Calculated properties

DFT-r2SCAN run on m-hafnium dioxide, substitutional Rh impurity at the Hf site, net spin moment: 1 μB for charge -4, 0 μB for charge -5 (remark: one charge is never the lowest (negative U); this method missed its lab check) finished: transition level above valence band (-4/-5) = 4.15 eV, transition level below conduction band (-4/-5) = 0.44 eV
binary-encounter-Bethe (BEB) theory on Hartree-Fock orbitals with an ωB97M-V threshold run on gaseous SiF3(OH), name: trifluoro(hydroxy)silane (remark: not checked against measurements) finished: peak total electron-impact ionization cross section = 6.36 Å², electron energy at the peak of the ionization cross section = 116 eV
DFT-r2SCAN run on elemental silicon [Fd-3m], positive (interstitial-type) Frank partial with an La interstitial, Burgers vector 1/3⟨111⟩, line along ⟨110⟩, fault plane (111), core structure: 5/7 ring, with every atom fourfold, one defect per 15.4 Å of line (remark: not checked against measurements) finished: transition level above the bulk valence band (+1/0, in the bulk) = 0.43 eV, transition level above the bulk valence band (0/-1, in the bulk) = 0.70 eV
ωB97M-V//ωB97X-D3(BJ) run on gaseous PtOCl, name: chlorooxoplatinum (remark: not checked against measurements) finished: anion vertical detachment energy = 3.69 eV
DFT-r2SCAN run on amorphous InGaZnO4 of low density (5.53 g/cm³), In atom (bonded to 5 O at 2.04 to 2.34 Å), defect-free, quenched sample 2 (remark: such values missed their lab check, which had only other elements; a learned potential made the glass; the sign means little, as η is near 1) finished: quadrupole coupling C_Q of ¹¹⁵In = -271 MHz, field-gradient asymmetry η = 0.94
DFT-r2SCAN run on fluorine incorporated in place of oxygen in an amorphous In-Ga-O network (In-to-Ga ratio of 1 to 5), Ga–O bond distances of 1.85, 1.90 and 1.91 Å at this oxygen site before the defect is introduced (remark: a learned potential made the glass; not checked against measurements; one site in one model) finished: reaction energy of filling the O vacancy (negative if favourable) (from ½F2, charge 0 when empty and +1 when filled, Fermi level at the conduction band minimum) = -4.12 eV, reaction energy of filling the O vacancy (negative if favourable) (from ½F2, charge +2 when empty and +1 when filled, Fermi level at the conduction band minimum) = -4.18 eV
DD-PBE0 run on substitutional nitrogen impurity (N_O) in amorphous In-Ga-Zn-O of composition In:Ga:Zn = 2:1:2, on the oxygen site formerly bound to gallium at 1.94 Å, zinc at 1.98 and 1.99 Å and indium at 2.22 Å, Fermi energy at the conduction band edge, with respect to ½N2 and ½O2 (remark: a learned potential made the glass; not checked against measurements, and a related check on crystals missed; one site in one model) finished: formation energy (charge -1) = 3.68 eV
TASK on r²SCAN geometries run on C-doped Si3Ge (P-4m2, 6.25% of Ge sites substituted, 7.5×10²⁰ cm⁻³), chemically ordered alloy, periodic neutral impurities, r2SCAN lattice of the undoped host, spin-orbit coupling neglected (remark: not checked against measurements) finished: shift of the valence band edge on doping (aligned at the host's cores) = -0.025 eV, spectral weight kept by the valence band edge = 95 %, share of the valence band edge on C = 1.5 %, shift of the conduction band edge on doping (aligned at the host's cores) = 0.010 eV, spectral weight kept by the conduction band edge = 95 %, share of the conduction band edge on C = 1.4 %